DFT results

[HSE06-D3(BJ)//r2SCAN+rVV10] (0001) surface of β-Si₃N₄ covered with NH₂ (6.0 nm⁻²) and NH (6.0 nm⁻²), reaction N-H* + TiBr4 → N-TiBr3* + HBr (first ligand exchange), 1.50 nm² cell (remark: not checked against measurements): adsorption energy before reaction (negative if bound) = -1.24 eV, reaction energy (from the separated reactants to the separated products) = -0.32 eV, reaction energy (from the separated reactants to the adsorbed products, before desorption) = -0.53 eV, desorption energy of the gaseous product = 0.21 eV
[rev-vdW-DF2//r2SCAN+rVV10] (101) face of α-cristobalite (SiO₂) bearing 4.9 single silanols (≡Si–OH) per square nanometre, reaction Si-O-H* + Zr(NMe2)4 → Si-O-Zr(NMe2)3* + HNMe2 (next cycle's ligand exchange; following O-H* + SiCl4 → O-SiCl3* + HCl and then O-SiCl3* + H2O → O-SiCl2(OH)* + HCl and then O-SiCl2(OH)* + H2O → O-SiCl(OH)2* + HCl and then O-SiCl(OH)2* + H2O → O-Si(OH)3* + HCl; the grafted Si is bonded to one O of the surface), 1.63 nm² cell (remark: not checked against measurements): adsorption energy before reaction (negative if bound) = -1.50 eV, reaction energy (from the separated reactants to the separated products) = -1.28 eV, reaction energy (from the separated reactants to the separated products, at the best site found) = -1.54 eV, reaction energy (from the separated reactants to the adsorbed products, before desorption) = -1.93 eV, desorption energy of the gaseous product = 0.65 eV
[rev-vdW-DF2//r2SCAN+rVV10] (110)-oriented silicon in which every top surface atom carries one H atom, etch step H2O2(g) → H2O (near the surface, with no covalent bond to it) + O (on the site's own Si and its neighbour H), with the surface's Si-H (the named bond) parted (the first reaction of H2O2 near the Si-H end group's bond of (*Si)(*SiH)2SiH), 1.25 nm² cell (remark: not checked against measurements): adsorption energy before reaction (negative if bound) = -0.20 eV, reaction energy (from the separated reactants to the product) = -4.24 eV
[RPBE//r2SCAN+rVV10] amorphous Al₂O₃ surface bearing 7.2 OH groups per nm², reaction O-H* + TiCl4 → O-TiCl3* + HCl (first ligand exchange), 1.11 nm² cell (remark: not checked against measurements; one patch of a glass that a learned potential made): adsorption energy before reaction (negative if bound) = 0.39 eV
[rev-vdW-DF2//r2SCAN+rVV10] m-HfO₂(1̄11) surface with mixed hydroxylation, 2.3 bridging and 2.3 terminal OH per nm², reaction O-SiH2(NEt2)* + H2O → O-SiH2(OH)* + HNEt2 (co-reactant's ligand exchange; following O-H* + SiH2(NEt2)2 → O-SiH2(NEt2)* + HNEt2; the grafted Si is bonded to one O of the surface), 1.31 nm² cell (remark: not checked against measurements): adsorption energy before reaction (negative if bound) = -1.12 eV, reaction energy (from the separated reactants to the separated products) = -0.46 eV, reaction energy (from the separated reactants to the separated products, at the best site found) = -0.56 eV
[r2SCAN+rVV10] wurtzite-structured ZnO(101̄0) with no adsorbates, reaction SiH2(NEt2)2 → SiH2(NEt2)* + NEt2* (dissociative adsorption), 1.34 nm² cell (remark: not checked against measurements): adsorption energy before reaction (negative if bound) = -3.13 eV, reaction energy (from the separated reactants to the product) = -2.05 eV, reaction energy (from the separated reactants to the product, at the best site found) = -2.31 eV
[HSE06-D3(BJ)//r2SCAN+rVV10] m-ZrO₂(001) with a bridging OH density of 7.5 nm⁻², etch step HF(g) → F (on 1 Zr) + H (on 1 O) (HF splitting its H-F bond, starting over Zr and O), 1.07 nm² cell (remark: not checked against measurements): adsorption energy before reaction (negative if bound) = -0.67 eV, reaction energy (from the separated reactants to the product) = -1.45 eV
[RPBE//r2SCAN+rVV10] Ge(001)-(2×1):H, reaction Ga(CH3)3(g) + H* → Ga(CH3)2* + CH4(g) (exchange with a surface group; the two bonds swap partners) at a surface Ge atom, 2.56 nm² cell (remark: not checked against measurements): adsorption energy before reaction (negative if bound) = 0.27 eV, reaction energy (from the separated reactants to the separated products) = -0.84 eV, reaction energy (from the separated reactants to the adsorbed products, before desorption) = -0.61 eV, desorption energy of the gaseous product = -0.23 eV